Simulation summary

| formula | space group | case | functional | remark | result |
|---|---|---|---|---|---|
| Ru(C2H4)Cl(CO)3* → RuCl(CO)3* + C2H4* on Al/Ru-terminated RuAl(110) | - | - | harmonic transition-state theory on RPBE//rev-vdW-DF2 | a ligand is bound by another atom than usual; no saddle was found on the path | log10(kf/s⁻¹) at 200 °C 12.0; log10(kf/s⁻¹) at 300 °C 12.9; log10(kf/s⁻¹) at 400 °C 13.1 |
| amorphous indium zinc oxide with an atomic In:Zn ratio of 1:1 | - | In atom (bonded to 6 O; 3.91 Å from the defect) at an O vacancy with one H 2.3 Å away (charge -1; as H on metal; the missing O was bonded to 1 In and 3 Zn; the metals nearest to the vacant site are In at 1.9 Å, Zn at 2.0 Å, Zn at 2.2 Å, Zn at 2.2 Å and In at 3.0 Å) | DFT (r2SCAN) | such values missed their lab check, which had only other elements; a learned potential made the glass; it may ionize in a larger cell; metals trap two of the electrons, and in HSE06 such forms are almost never as stable as charge +1 | indium-115 quadrupolar coupling C_Q 166 MHz; electric field gradient asymmetry parameter 0.38 |
| neutral Tc atom interacting with a neutral Re atom in vacuum | - | lowest-energy electronic solution found, vs. two non-interacting atoms | scalar-relativistic ωB97M-V | not checked against measurements | interatomic potential energy U(r) at r = 0.8 Å 641.5 eV; interatomic potential energy U(r) at r = 0.9 Å 376.3 eV; interatomic potential energy U(r) at r = 1 Å 222.8 eV |
| amorphous In-Ga-Zn oxide (In:Ga:Zn = 1:2:1) | - | In atom (neighbours O at 2.08, 2.16, 2.17, 2.23 and 2.27 Å; nearest metal Ga at 2.93 Å; 3.03 Å from the defect) at an O vacancy (charge +2; the missing O was bonded to 1 In, 1 Ga and 1 Zn; nearest metals Ga at 1.9 Å, Zn at 2.1 Å, In at 3.0 Å, In at 3.1 Å and In at 3.4 Å) | HSE06 ΔSCF on r²SCAN geometries | not checked against measurements; a learned potential made the glass; the structure isn't a minimum in HSE06; includes a lasting rearrangement of the glass; without the cell's charged background, about 0.2 eV higher per unit of positive charge | In 3d core-level binding energy shift relative to the In average in the defect-free film 1.14 eV |
| a-HfO2/a-Al2O3 interface with a nearby oxygen vacancy | - | 5.0 Å into the amorphous Al2O3 from interface 1, total charge +2, reaction: H in the O vacancy + H on a nearby anion → the vacancy + H2 | HISS | one path at one site in one model; the vacancy has moved by the end; not checked against measurements | Ea,rev 0.35 eV; energy change of the reaction (products minus reactants) 0.90 eV |
| 3C-GaP | - | migration of the Co interstitial, path: the lowest for long-range travel, charge +1 | hybrid DFT (HSE06) | a rival form or path lies close; not checked against measurements | minimum eigenvalue of ΔPij = Pij(saddle) − ⟨Pij(ground state)⟩, averaged over orientations, P being the elastic dipole tensor (positive for expansion) 1.5 eV; intermediate principal component of the activation elastic dipole, saddle point minus orientation-averaged ground state (positive if it expands the crystal) 2.7 eV; maximum eigenvalue of the elastic dipole difference P_saddle − ⟨Pgs⟩, with ⟨ ⟩ the average over orientations (positive = expansive) 4.1 eV |
| OH-terminated α-cristobalite SiO2(101) with 4.9 single Si-OH groups per nm² | - | band of the symmetric Hf-N stretch of N bonded to two C and Hf (mixed with the rock of CH3 bonded to N; symmetric N-C stretch of CH3 bonded to N; one mode per cell) at the reacting site after the step Mg-O-H* + Hf(NMe2)4 → Mg-O-Hf(NMe2)3* + HNMe2 (earlier: MgCp2 binds at O-H and loses Cp as CpH, then H2O replaces the grafted group's Cp with OH, releasing CpH), simulation cell of 1.6 nm² | r²SCAN+rVV10 | not checked against measurements; the product may have lower forms | IR intensity per cell from the dynamic dipole normal to the surface 11 km/mol |
| Rh(CF3C(O)CC(CF3)O)(CO)2(ads) → Rh(CO)2(ads) + CF3C(O)CC(CF3)O(ads) on Rh(111) | - | - | harmonic transition-state theory on optB88-vdW//rev-vdW-DF2 | the same calculation in rev-vdW-DF2 missed its lab check on barriers; the saddle has no imaginary mode on a rigid slab; the barrier may be far too high, as the path may not begin at the reactant's lowest pose | log10(kf/s⁻¹) at 200 °C 9.2; log10(kf/s⁻¹) at 300 °C 9.9; log10(kf/s⁻¹) at 400 °C 10.3 |
| reconstructed bare m-HfO2 (001) doped with S on O sites (0.9 nm⁻²) | - | recoil ejection of HfS from the surface, outward kick normal to the surface on all of HfS including shared ligands, 5 Hf-O and 2 S-Hf bonds to the surface, Hf 0.88 Å below the highest atom, A = 1.06 nm², T = 0 K | DFT (r2SCAN) | not checked against measurements | unrelaxed binding energy of HfS (cost of removal as a neutral unit, all atoms fixed) 23.34 eV |
| short-circuited TiN(111)/ZrO2(001)/TiN(111) capacitor with a polar Pca2_1 film and Ti-terminated electrodes | - | 8 cation planes thick, rock-salt TiN strained to fit the film, abrupt single-domain model, polarization counted from cubic fluorite, with 1/2 O added for each outermost cation at its top interface, polarized toward the top interface | r²SCAN+rVV10 | not checked against measurements; a band edge is near the Fermi level in r2SCAN+rVV10, so carriers may spill into the film in the reference capacitor; electrons in the film probably pin an interface's barrier in the reference capacitor | electron barrier shift ΔΦe at the upper interface (nonstoichiometric minus stoichiometric) 0.11 eV |
| Al2O3(1-102) (α phase, hydroxylated, terminal OH: 4.1 nm⁻², bridging OH: 4.1 nm⁻²) | - | Al atom (in C2H6Al; bonded to 2 C, and to 2 O of the surface) of reacted AlMe3 (split into C2H6Al (on Al and O) and CH3 (on Al)), 0.82 nm⁻² coverage | r²SCAN ΔSCF on r²SCAN+rVV10 geometries | its lab check passed, but had no case like this; other products may be lower | Al 2p3/2 core-level shift with respect to the substrate line 0.11 eV; ΔBE_initial(Al 2p3/2) vs. substrate peak -0.02 eV; final-state contribution to the Al 2p3/2 core-level shift relative to the substrate peak 0.13 eV |
| diamond (C) | - | pair made of a monovacancy and a substitutional N dopant, overall spin moment 0 μB when the defect charge is +1, 1 μB when it is 0 | hybrid DFT (HSE06) | may be a broken-symmetry spin state; such barriers missed their lab check, and real ones can be far lower | classical thermal barrier for hole capture from the 1D configuration-coordinate model, starting charge state 0 1.44 eV; Marcus hole-capture barrier, q = 0 1.14 eV |
| ZrN | Fm-3m | Ca substituting for Zr, rich limits from the elemental reference phases or the onset of spontaneous vacancy formation, neglecting secondary compound phases | optB86b-vdW on r²SCAN geometries | not checked against measurements | heat of solution of bulk calcium at the Zr-rich limit 0.45 eV; heat of solution of bulk calcium at the N-rich limit -2.37 eV |
| decomposition of SiH3Cl* into SiH3* and Cl* over Si-terminated C54 TiSi2(111) with C6H6 preadsorbed at 1.7 × 10¹⁴ cm⁻² | - | A = 1.82 nm² | rev-vdW-DF2 | not checked against measurements; a pose with a barely broken bond is lower; an adsorbed state may be short-lived | reaction energy relative to isolated adsorbed species, without coadsorbate interactions -0.27 eV |
| amorphous indium zinc oxide with an atomic In:Zn ratio of 1:2 | - | O atom (bonded to 1 In and 3 Zn; 2.68 Å from the defect) at an O vacancy (charge +2; the missing O was bonded to 4 Zn; nearest metals Zn at 2.0 Å, Zn at 2.4 Å, Zn at 2.8 Å, Zn at 2.8 Å and Zn at 3.1 Å) | DFT (r2SCAN) | such values missed their lab check; a learned potential made the glass; includes a lasting rearrangement of the glass | ¹⁷O quadrupolar coupling constant C_Q 1.95 MHz; electric field gradient asymmetry parameter 0.37 |
| zircon-type HfSiO4 | - | pair made of H at an interstitial site and P substituting for Si, charge -1, spin 1/2, about C1 symmetry, nucleus: Si with 4 O at 1.63 to 1.64 Å, 3.32 Å from the atom with the most spin | PBEsol on HSE06 geometries | this charge is never the stable one; the isotropic part lacks core polarization | isotropic HFCC of ²⁹Si -0.27 MHz; A_dip(²⁹Si) (A∥ = A_iso + 2A_dip) -1.27 MHz |